Calculated properties

## freestanding (111) film of orthorhombic TiO2 (brookite, space group Pbca) with a thickness of 2 cation layers, bare slab, Miller indices for a 9.2 × 5.4 × 5.1 Å cell
LDA on r2SCAN+rVV10 geometries results
remark: not checked against measurements; these methods wrongly put other TiO2 phases below rutile
relative energy with respect to the bulk rutile phase (P42/mnm): 616.3 meV per cation
energy of the parent bulk crystal relative to bulk rutile (P42/mnm): -31.7 meV per cation